When rhombohedral Cu4 S4 Ti1 (space group R3m) is calculated with DFT (PBE), the magnetization M is 0.00 Bohr magnetons per atom.

When orthorhombic Ba5 In4 S7 Te4 (space group Imm2) is calculated with r2SCAN+rVV10, the magnetization M is 0.00 Bohr magnetons per atom.

When orthorhombic Cs1 Cu2 Se4 V1 (space group Ama2) is calculated with DFT (PBE), the magnetization M is 0.00 Bohr magnetons per atom.

We ran r2SCAN+rVV10 on hexagonal Mn1 Ni2 S3 (space group P63/mmc) and found that its magnetization M is 0.00 Bohr magnetons per atom.

We ran r2SCAN+rVV10 on orthorhombic iron diantimonide (space group Pnnm) and found that its magnetization M is 0.40 Bohr magnetons per atom.

When Pb4CuO5 (space group P422) is calculated with r2SCAN meta-GGA, the magnetization M is 0.00 Bohr magnetons per atom.

We ran DFT (PBE) on orthorhombic Cs2 Hf1 O3 (space group Cmcm) and found that its magnetization M is 0.00 Bohr magnetons per atom.

When tetragonal Ag1 Nd5 Se8 (space group I-4) is calculated with r2SCAN meta-GGA (remark: 4f moments left out), the magnetization M is 0.00 Bohr magnetons per atom.

We ran r2SCAN meta-GGA on monoclinic Ge7 Li4 O16 (space group P2/m) and found that its magnetization M is 0.00 Bohr magnetons per atom.

We ran r2SCAN0 on cubic Cl6 Cs2 K1 Y1 (space group Fm-3m) and found that its magnetization M is 0.00 Bohr magnetons per atom.

We ran DFT (PBE) on rhombohedral Cd1 Cu1 F4 (space group R-3) and found that its magnetization M is 0.17 Bohr magnetons per atom.

We ran PBE+U on monoclinic Fe2 O12 Y5 (space group C2/m) and found that its magnetization M is 0.00 Bohr magnetons per atom.

We ran HSE06 hybrid DFT on KEuMn2O6 (space group P4/mmm) and found that its magnetization M is 0.00 Bohr magnetons per atom.

We ran r2SCAN meta-GGA on orthorhombic S4 Ta1 Tl3 (space group Pmn21) and found that its magnetization M is 0.00 Bohr magnetons per atom.

We ran DFT (PBE) on La2NiZn5 (space group Amm2) and found that its magnetization M is 0.00 Bohr magnetons per atom.

When orthorhombic Ag1 Ga1 S4 Si1 (space group I222) is calculated with HSEsol, the magnetization M is 0.00 Bohr magnetons per atom.

We ran r2SCAN meta-GGA on tetragonal Gd1 Ru5 Si3 (space group P4/nmm) and found that its magnetization M is 0.58 Bohr magnetons per atom.

When tetragonal Ba1 Pd1 Sn3 (space group I4mm) is calculated with r2SCAN meta-GGA, the magnetization M is 0.00 Bohr magnetons per atom.

We ran r2SCAN meta-GGA on cubic Ge1 Ru2 Zr1 (space group Fm-3m) and found that its magnetization M is 0.00 Bohr magnetons per atom.

When tetragonal Cs1 Mg4 P3 (space group P4/mmm) is calculated with r2SCAN+rVV10, the magnetization M is 0.00 Bohr magnetons per atom.

We ran DFT (PBE) on tetragonal B3 Cs1 S5 (space group P-421m) and found that its magnetization M is 0.00 Bohr magnetons per atom.

We ran r2SCAN+rVV10 on orthorhombic platinum ditelluride (space group Pbca) and found that its magnetization M is 0.00 Bohr magnetons per atom.

We ran r2SCAN+rVV10 on tetragonal Br4 Cu2 Mg1 (space group I-42m) and found that its magnetization M is 0.00 Bohr magnetons per atom.

We ran HSE06 hybrid DFT on monoclinic F4 Mn1 Na1 (space group C2/c) and found that its magnetization M is 0.00 Bohr magnetons per atom.